Within PBEsol, rhombohedral CsLi2CeCl6 (space group R-3, rhombohedral) is found to have a shear modulus (Hill average) of 6.81 GPa, a Young's modulus (Hill average) of 17.69 GPa, a largest spin moment on one atom of 0.973 μB, a Poisson's ratio (Hill average) of 0.299, a longitudinal speed of sound in a polycrystal of 2.996 km/s and a transverse speed of sound in a polycrystal of 1.603 km/s. Within PBEsol, rhombohedral In3AlSbAs3 (space group R3m, rhombohedral) is found to have a shear modulus (Hill average) of 26.97 GPa, a Young's modulus (Hill average) of 69.54 GPa, an elastic constant C11 of 96.59 GPa, an elastic constant C12 of 37.19 GPa, an elastic constant C13 of 31.06 GPa and an elastic constant C33 of 102.8 GPa. Within PET-OMAD-S (machine-learned potential), trigonal BaAg2S2 (space group P-3m1, trigonal) is found to have a shear modulus (Hill average) of 18.40 GPa, a Young's modulus (Hill average) of 50.03 GPa, an elastic constant C11 of 93.69 GPa, an elastic constant C12 of 41.06 GPa, an elastic constant C13 of 41.03 GPa and an elastic constant C33 of 100.3 GPa. Within MACE-MPA-0 (machine-learned potential), cubic Mg2LaCu (space group F-43m, cubic) is found to have a shear modulus (Hill average) of 16.08 GPa, a Young's modulus (Hill average) of 43.08 GPa, an elastic constant C11 of 68.05 GPa, an elastic constant C12 of 33.26 GPa, an elastic constant C44 of 15.25 GPa and a Poisson's ratio (Hill average) of 0.340.